Calculated properties

| Crystal | Space group | Method | Computed band gap [eV] |
|---|---|---|---|
| TiTa₄Co₅ | P4/mmm | HSE06 hybrid DFT | 0.00 |